Computed values

| Crystal | System | Functional | Remark | Result |
|---|---|---|---|---|
| a Si dangling bond (backed by one Ge, one O and one Si) near the interface of SiO2 on Si0.5Ge0.5(001) strained to Si | 0.7 Å into the Si0.5Ge0.5 from interface 2, total charge 0, reaction: Si• + HF → Si-F + H | HISS | one path at one site in one model; the released atom ends up bonded, not free; an end point may not be fully relaxed; more than one step, with one saddle converged; the path dips below its end; not checked against measurements | backward barrier 1.21 eV |
| gaseous Hf(OMe)3(OSiMe3)⁻ | doublet, anion of: trimethoxo(trimethylsiloxo)hafnium | ωB97X-D3(BJ) | the ion is at best metastable | highest net spin population on one methoxy moiety from Hirshfeld partitioning 0.04; Hirshfeld spin population of the OSiMe3 ligand 0.06 |